Crystal & Space group & Case & Method & Remark & Result \\
\hline
amorphous InGaZnO$_4$ & - & O atom (bonded to 2 In, 1 Ga and 1 Zn; 3.99 Å from the defect) at interstitial H (charge -1; as a hydroxyl; nearest metals Zn at 2.2 Å, Zn at 2.4 Å, In at 2.8 Å, Ga at 2.9 Å and Zn at 3.1 Å) & LAK on r2SCAN geometries & such values missed their lab check; a learned potential made the glass; metals trap two of the electrons, and in HSE06 such forms are almost never as stable as charge +1; includes a lasting rearrangement of the glass & ¹⁷O quadrupolar coupling constant C_Q -2.76 MHz \\
ZnNi$_2$La$_2$ & Immm & structure optimized with r2SCAN, axes chosen so that c > b > a & r2SCAN with spin–orbit coupling & - & resistivity–mean free path product for transport along a, constant-λ approximation 12.7 ×10⁻¹⁶ Ω m²; b-axis ρ₀λ figure of merit in the constant-mean-free-path approximation 15.0 ×10⁻¹⁶ Ω m²; ρ₀λ product along c (constant mean free path approximation) 25.4 ×10⁻¹⁶ Ω m²; ρλ (constant λ, from direction-averaged σ) 16.2 ×10⁻¹⁶ Ω m² \\